Calculated properties

DFT-r2SCAN predicts that Al3AgSc3Si2 [P-62m, #189] has a Si 3p PDOS per atom integrated over occupied states of 3.2 and a band center ε_3p − EF of occupied Si states of -3.49 eV.

r2SCAN+rVV10 gives C17H18Br2N2O [C2/c] a N 2p PDOS per atom integrated over occupied states of 3.1, a nitrogen 2p band centre (filled states only, valence band top at zero) of -4.56 eV, a Br 4p PDOS per atom integrated over occupied states of 5.0 and a bromine 4p band centre (filled states only, valence band top at zero) of -3.01 eV.